Formula, Symmetry, Case, Functional, Remark, Result
orthorhombic MnIrCoPb, Imm2, -, PBEsol+DMFT, -, largest long-lived d-shell local moment in the paramagnetic state 3.767 μ_B; largest instantaneous d-shell moment m_inst 3.888 μ_B
TiVAs, P4/nmm, "(100) surface, 5.3 Å film", PBEsol+DMFT, -, largest long-lived d-shell local moment in the paramagnetic state 0.746 μ_B; largest instantaneous d-shell moment m_inst 2.118 μ_B; QP mass enhancement 1.439
LiLa2FeO6, R-3, "neutral La vacancy, 40-atom cell", PBEsol+DMFT, not the ground state, largest long-lived d-shell local moment in the paramagnetic state 2.743 μ_B; largest instantaneous d-shell moment m_inst 3.037 μ_B
rhombohedral ordered TiTa0.5Nb0.5C2, R-3m, "neutral vacant Ti site (Va_{Ti}), 32-atom cell", PBEsol+DMFT, -, largest long-lived d-shell local moment in the paramagnetic state 0.066 μ_B; largest instantaneous d-shell moment m_inst 1.642 μ_B
cubic Ni7Zn, Fm-3m, -, PBEsol+DMFT, -, largest long-lived d-shell local moment in the paramagnetic state 0.259 μ_B; largest instantaneous d-shell moment m_inst 1.020 μ_B
tetragonal ZrMn2Pd9, P4/mmm, "neutral vacant Mn site (Va_{Mn}), 24-atom cell", PBEsol+DMFT, -, largest long-lived d-shell local moment in the paramagnetic state 4.078 μ_B; largest instantaneous d-shell moment m_inst 4.158 μ_B
Ni5Ge, Cmme, "(110) surface, 4.0 Å film", PBEsol+DMFT, -, largest long-lived d-shell local moment in the paramagnetic state 0.385 μ_B; largest instantaneous d-shell moment m_inst 1.034 μ_B; QP mass enhancement 2.411
tetragonal ScNi2Cu4, I4/mmm, "(101) surface plane, 3.7 Å film", PBEsol+DMFT, -, largest long-lived d-shell local moment in the paramagnetic state 0.172 μ_B; largest instantaneous d-shell moment m_inst 0.985 μ_B; QP mass enhancement 1.400
L10 NiFe, P4/mmm, -, PBEsol+DMFT, -, largest long-lived d-shell local moment in the paramagnetic state 2.087 μ_B; largest instantaneous d-shell moment m_inst 2.505 μ_B
rhombohedral Sc2VAlO6, R3, -, PBEsol+DMFT, -, largest long-lived d-shell local moment in the paramagnetic state 1.926 μ_B; largest instantaneous d-shell moment m_inst 2.139 μ_B
tetragonal LaMnGe, P4/nmm, "neutral vacant Mn site (Va_{Mn}), 24-atom cell", PBEsol+DMFT, -, largest long-lived d-shell local moment in the paramagnetic state 2.735 μ_B; largest instantaneous d-shell moment m_inst 3.117 μ_B
tetragonal Co4Cu5, I4/mmm, -, PBEsol+DMFT, -, largest long-lived d-shell local moment in the paramagnetic state 1.209 μ_B; largest instantaneous d-shell moment m_inst 1.703 μ_B; QP mass enhancement 3.594
triclinic CsVS3, P-1, -, PBEsol+DMFT, -, largest long-lived d-shell local moment in the paramagnetic state 0.596 μ_B; largest instantaneous d-shell moment m_inst 1.841 μ_B
LaRuPbSi, P21/m, -, PBEsol+DMFT, -, largest long-lived d-shell local moment in the paramagnetic state 0.077 μ_B; largest instantaneous d-shell moment m_inst 1.451 μ_B; QP mass enhancement 1.057
K2NiF4-type dicalcium silicate, I4/mmm, "Pd-on-Ca substitution (Pd_{Ca}), 1 in 10", PBEsol+DMFT, -, largest long-lived d-shell local moment in the paramagnetic state 1.725 μ_B; largest instantaneous d-shell moment m_inst 1.790 μ_B
Co4Ni, Immm, "(001) surface, 6.1 Å film", PBEsol+DMFT, -, largest long-lived d-shell local moment in the paramagnetic state 1.306 μ_B; largest instantaneous d-shell moment m_inst 1.784 μ_B; QP mass enhancement 2.958